crystal & space group & method & DOS near EF (about ±0.4 eV) [states/eV per atom] \\
\hline
BaMgIn3 & I-4m2, #119 & MS0 & 0.319 \\
δ-WN & P-6m2, #187 & rMS-RPBEl & 0.502 \\